First-principles data

1. InGa3Te2Se2 (R3m): HSE06+D3(BJ) calculated bandgap energy 0.83 eV
2. monoclinic CuCo3Pt2 (P2/m, no. 10): PET-OMat-S (machine-learned potential) formation energy -0.01 eV atom⁻¹
3. monoclinic SbP3S2Se4 (Cm, no. 8): DFT (LDA) cell volume per atom 21.0 Å^3/atom
4. monoclinic bismuth niobate (P2/c, no. 13), using the InNbO4 cell parameters: HSE12s+SOC frequency of the lowest Γ-point optical mode (negative values denote imaginary frequencies) 86.84 cm-1
5. monoclinic VZnBr4 (C2/m, no. 12): rVV10 (remark: not the ground state) cell volume per atom 25.8 Å^3/atom
6. tetragonal SmBi2O4Cl (P4/mmm, no. 123): DFT-PBEsol frequency of the lowest Γ-point optical mode (negative values denote imaginary frequencies) 53.98 cm-1
7. tetragonal AgIn2AsS2 (I-4m2, no. 119): SCAN (remark: doubtful: it includes the strain energy of another functional's geometry) formation energy -0.45 eV atom⁻¹
8. CdGeTeO6 (P312): MACE-MPA-0 (machine-learned potential) (remark: without LO-TO splitting) ω_max(Γ) 675 cm-1
9. orthorhombic ordered Ti0.5Hf0.5Si (Pmc2_1, no. 26), using the TiNbSi2 cell parameters: DFT-r2SCAN room-temperature resistivity 17.5 μΩ-cm
10. orthorhombic PbZn2Te3 (Imm2, no. 44): DFT-HSE06 density 5.816 g/cc, average nearest-neighbor distance 2.736 Å, a-axis length 4.432 Å, b 14.13 Å, c 6.571 Å, average Pb-site bond length (4 nearest neighbors) 3.150 Å
11. Pt (Fm-3m), +3% uniaxial strain along [111], other dimensions held: DFT-HSE06 calculated bandgap energy 0.00 eV [measured: unstrained Pt (Fm-3m): band gap 0 eV (a metal, no gap)]
12. FrBr2 (C2/m): DFT-PBEsol total (electronic + ionic) dielectric constant 9.5
13. trigonal Ca2In2S5 (P-3m1, no. 164): PET-MAD-S 1.6+D3(BJ) (machine-learned potential) elastic modulus C44 11.17 GPa, Poisson's ratio νH in the Hill approximation 0.324
14. tetragonal VRu2Zn (P4/mmm, no. 123), pressurized to 16 GPa: WC DOS near EF (about ±0.2 eV) 0.639 states/eV per atom, mean Fermi velocity ⟨vF⟩ 3.667 10⁵ m/s
15. monoclinic VSeBr (P2_1/m, no. 11): HSE06+D3(BJ) cell volume per atom 21.6 Å^3/atom
16. Al5P2As3 (I-4m2): PBE0 calculated bandgap energy 2.77 eV